We ran r²SCAN on a (010) slab of Sn3Se [Pmm2, #25] and found that its r2SCAN-calculated energy of nondissociative adsorption of CO2 is -0.07 eV.

When the (110) surface of zinc-blende GaSb [F-43m] is calculated with r²SCAN, the r2SCAN-calculated energy of nondissociative adsorption of CO2 is -0.15 eV.

We ran r²SCAN on the (100) surface of Pd4Cu3Si [I4/mmm] and found that its r2SCAN-calculated energy of nondissociative adsorption of CO2 is -0.12 eV.

We ran r²SCAN on a (01-11) slab of TaTiN [P3m1, #156] and found that its r2SCAN-calculated energy of nondissociative adsorption of CO2 is -2.39 eV.

When a (041) slab of Pt5CoFe2 [Pbam, #55] is calculated with r²SCAN, the r2SCAN-calculated energy of nondissociative adsorption of CO2 is -0.37 eV.

We ran r²SCAN on a (112) slab of Ga5CoTi [P4/mmm, #123] and found that its r2SCAN-calculated energy of nondissociative adsorption of CO2 is -0.19 eV.

When a (10-1) slab of Pb6Se5 [C2/m, #12] is calculated with r²SCAN, the r2SCAN-calculated energy of nondissociative adsorption of CO2 is -0.17 eV.